{"compound": "Mg at the Σ11 (113)[11̄0] STGB of Al (fcc)", "system": "substituting for Al, 2.52 solute atoms per nm²", "method": "r²SCAN", "closest Mg-Al approach [Å]": 2.86, "segregation-induced normal expansion of the grain boundary, relative to the undecorated boundary [Å]": 0.09}